Computed values

At the r²SCAN + Boltzmann transport with a constant mean free path level, 1T-rhodium ditelluride (P-3m1, No. 164) (r2SCAN lattice parameters and atomic positions) (remark: this method missed its lab check; without dispersion, so weakly bound layers or chains may lie too far apart) shows an apparent Hall density at T = 295 K based on the magnitude of the average R_H of 2.91 ×10²² cm⁻³ and a Hall mobility per nm of mean free path at 295 K of 1.55 cm²/Vs. At the HSE06 + Boltzmann transport with a constant mean free path level, tetragonal Ni1 Sn3 Sr1 (I4mm, No. 107) (r2SCAN lattice parameters and atomic positions) (remark: the same calculation in r2SCAN missed its lab check) shows an apparent Hall density at T = 295 K based on the magnitude of the average R_H of 9.09 ×10²² cm⁻³ and a Hall mobility per nm of mean free path at 295 K of 0.350 cm²/Vs. At the r²SCAN+SOC + Boltzmann transport with a constant mean free path level, hexagonal Sr1 Zn5 (P6/mmm, No. 191) (r2SCAN lattice parameters and atomic positions) (remark: the same calculation in r2SCAN missed its lab check) shows an apparent Hall density at T = 295 K based on the magnitude of the average R_H of 5.13 ×10²² cm⁻³ and a Hall mobility per nm of mean free path at 295 K of 0.982 cm²/Vs. At the PBEsol + Boltzmann transport with a constant mean free path level, pyrite-type copper ditelluride (r2SCAN lattice parameters and atomic positions) (remark: the same calculation in r2SCAN missed its lab check) shows an apparent Hall density at T = 295 K based on the magnitude of the average R_H of 10.0 ×10²² cm⁻³ and a Hall mobility per nm of mean free path at 295 K of 0.311 cm²/Vs. At the r²SCAN+SOC + Boltzmann transport with a constant mean free path level, LaGa6 (P4/nbm) (r2SCAN structure) (remark: the same calculation in r2SCAN missed its lab check; so anisotropic that a polycrystal's value can lie far from the mean) shows an apparent Hall density at T = 295 K based on the magnitude of the average R_H of 0.699 ×10²² cm⁻³ and a Hall mobility per nm of mean free path at 295 K of 3.06 cm²/Vs. According to LAK + Boltzmann transport with a constant mean free path, orthorhombic Ba1 In2 (Imma, No. 74) (r²SCAN geometry, a < b < c setting) (remark: the same calculation in r2SCAN missed its lab check) has an apparent Hall density at T = 295 K based on the magnitude of the average R_H of 0.512 ×10²² cm⁻³ and a Hall mobility per nm of mean free path at 295 K of 1.79 cm²/Vs. At the PBEsol + Boltzmann transport with a constant mean free path level, La2RhIn8 (P4/mmm) (r2SCAN structure) (remark: the same calculation in r2SCAN missed its lab check; so anisotropic that a polycrystal's value can lie far from the mean) shows an apparent Hall density at T = 295 K based on the magnitude of the average R_H of 2.04 ×10²² cm⁻³ and a Hall mobility per nm of mean free path at 295 K of 1.71 cm²/Vs. According to PBEsol + Boltzmann transport with a constant mean free path, hexagonal Al3 Ir1 (P6_3/mmc, No. 194) (r2SCAN lattice parameters and atomic positions) (remark: the same calculation in r2SCAN missed its lab check) has an apparent Hall density at T = 295 K based on the magnitude of the average R_H of 1.96 ×10²² cm⁻³ and a Hall mobility per nm of mean free path at 295 K of 1.34 cm²/Vs. At the r²SCAN+SOC + Boltzmann transport with a constant mean free path level, α-platinum dibismuthide (r²SCAN geometry, a < b < c setting) (remark: the same calculation in r2SCAN missed its lab check; without dispersion, so weakly bound layers or chains may lie too far apart) shows an apparent Hall density at T = 295 K based on the magnitude of the average R_H of 0.198 ×10²² cm⁻³ and a Hall mobility per nm of mean free path at 295 K of 4.34 cm²/Vs. At the r²SCAN+SOC + Boltzmann transport with a constant mean free path level, LaIr2Si2 (I4/mmm) (r2SCAN structure) (remark: the same calculation in r2SCAN missed its lab check; so anisotropic that a polycrystal's value can lie far from the mean) shows an apparent Hall density at T = 295 K based on the magnitude of the average R_H of 2.08 ×10²² cm⁻³ and a Hall mobility per nm of mean free path at 295 K of 1.57 cm²/Vs. According to PBEsol + Boltzmann transport with a constant mean free path, B2 LaMg (Pm-3m, No. 221) (r2SCAN lattice parameters and atomic positions) (remark: the same calculation in r2SCAN missed its lab check) has an apparent Hall density at T = 295 K based on the magnitude of the average R_H of 7.27 ×10²² cm⁻³ and a Hall mobility per nm of mean free path at 295 K of 0.548 cm²/Vs. At the LAK + Boltzmann transport with a constant mean free path level, LuPdSn (P-62m) (r2SCAN structure) (remark: the same calculation in r2SCAN missed its lab check; so anisotropic that a polycrystal's value can lie far from the mean) shows an apparent Hall density at T = 295 K based on the magnitude of the average R_H of 0.678 ×10²² cm⁻³ and a Hall mobility per nm of mean free path at 295 K of 4.22 cm²/Vs.